Calculated properties

AuAgSn₄ (space group C2/m) by DFT-r2SCAN => E_f 0.03 eV per atom
ZrAlFe₂Ir₂Ga₂ (space group P4̄m2) by DFT-PBEsol => E_f -0.52 eV per atom
Pt₂CuAl₄ (space group R3̄m) by DFT (LDA) (remark: doubtful: it includes the strain energy of another functional's geometry) => E_f -0.77 eV per atom
SnGeSi2O8 (space group P3) by r2SCAN+rVV10 (remark: doubtful: it includes the strain energy of another functional's geometry) => E_f -2.31 eV per atom